Simulation summary

MoO2Cl2(ads) on Zn-precovered Mo(110) with an Zn areal density of 14.3 × 10^14 cm⁻², periodic surface cell of 1.12 square nanometres | rev-vdW-DF2 (remark: this method missed its lab check on clean surfaces; it may split as it lands) | change in adsorption energy from the clean surface (positive if weaker) 3.73 eV